First-principles data

DD-PBE0 on HSE06 geometries run on wurtzite GaN in P63mc, Fe on Ga's site, charge 0, spin 5/2, about C3v symmetry, nucleus: Ga with 4 N at 1.95 Å, 3.18 Å from the atom with the most spin, mean of 3 alike (remark: the isotropic part lacks core polarization) finished: gallium-69 contact hyperfine constant = 4.91 MHz, b(⁶⁹Ga) (axial hf term, A∥ = a + 2b) = 1.07 MHz
HSE06 run on baddeleyite-type HfO2, Al dopant on a Hf site, net spin 1 μB at charge 0 and 0 μB at charge -1 (remark: the same atoms are lower as another defect; from an extrapolated curve; such values missed their lab check) finished: energy released on relaxing charge state 0 from the equilibrium geometry of charge state -1 to its own = 1.08 eV, HR factor, q = 0, starting at the q = -1 geometry = 32
LDA run on polar orthorhombic HfO2 with C substituting for 6.25% of the cations, stress-free, one quasi-random Hf30C2O64 cell, single domain, axis 1 the long one and 3 along the polarization as counted from fluorite (remark: not checked against measurements) finished: piezoelectric charge constant d33 = -0.9 pm/V, piezoelectric charge constant d31 = -1.6 pm/V, piezoelectric charge constant d32 = -1.7 pm/V, piezoelectric charge constant d15 = -1.5 pm/V, piezoelectric charge constant d24 = 6.9 pm/V, substrate-clamped piezoelectric response d33,f along c = -2.04 pm/V
RPBE run on SiO2 on biaxially strained Si0.75Ge0.25(001) (in-plane lattice constant of Si), Si dangling bond (backed by two Si and one Ge, a centre of the Pb family) near the interface, 0.9 Å into the Si0.75Ge0.25 from interface 1, total charge 0, reaction: Si• + H2O → Si-OH + H (remark: one path at one site in one model; the released atom ends up bonded, not free; not checked against measurements) finished: barrier for the forward reaction = 0.97 eV
PBEsol (partly with r2SCAN force constants) + T-matrix and Boltzmann transport run on alpha-Al2O3 in R-3c, N dopant on an O site, neutral, 1 unpaired electron, averaged over directions (remark: the same calculation in r2SCAN missed its lab check; leaves out scattering by the defect's spin or reorientation) finished: defect density threshold for 10% suppression of κ_ph at T = 300 K = 3.8e+20 per cm³
PBEsol at r2SCAN's lattice run on β-Ga2O3 in C2/m, C dopant on an O site, charge -1, at a 3-fold site of O, Cs symmetry finished: mean C–Ga distance (defect C to 3 Ga neighbours) = 1.877 angstrom
LAK on r2SCAN geometries run on amorphous In-Ga-Zn oxide (In:Ga:Zn = 3:1:1), O atom (neighbours Zn at 1.93 Å (which has 4 O), In at 2.04 Å (4 O), In at 2.21 Å (5 O), In at 2.30 Å (5 O); 2.46 Å from the defect) at an O vacancy (charge +1; the missing O was bonded to 2 In and 1 Ga; nearest metals In at 1.7 Å, Ga at 2.0 Å, In at 2.3 Å, In at 3.0 Å and In at 3.4 Å) (remark: a learned potential made the glass; it may ionize in a larger cell; this form is never the stable one in HSE06) finished: s-orbital spin population in the atom's PAW sphere = 0.008 electrons, p component of the local spin magnetization in the PAW sphere = 0.093 electrons
HSE06 on r2SCAN+rVV10 geometries run on the 180° domain wall on (31-40) in wurtzite CdS, an IDB* with a kink every 3½ cells, whose step moves those kinks, at -3% biaxial strain across the polar axis (remark: not checked against measurements) finished: domain-wall energy = 127.2 mJ/m², DW migration barrier (whole wall, one step) = 60.7 mJ/m²